DFT results

CaMgAg6 (Pmm2) by DFT (r2SCAN) → free-carrier plasma energy without interband screening 6.25 eV, smallest principal value of unscreened ħω_p 5.58 eV, energy of the lowest-lying plasmon 8.88 eV, localized surface plasmon resonance quality factor −ε<sub>1</sub>/ε<sub>2</sub> at 633 nm 2.8, solar absorptance α<sub>s</sub> (opaque) 16 %, daylight transmission at 10 nm thickness 44 %
Sc2Mg2Pd (I4/mmm) by DFT (r2SCAN) → free-carrier plasma energy without interband screening 4.29 eV, smallest principal value of unscreened ħω_p 3.01 eV, energy of the lowest-lying plasmon 11.53 eV, localized surface plasmon resonance quality factor −ε<sub>1</sub>/ε<sub>2</sub> at 633 nm 0.60, solar absorptance α<sub>s</sub> (opaque) 38 %, daylight transmission at 10 nm thickness 37 %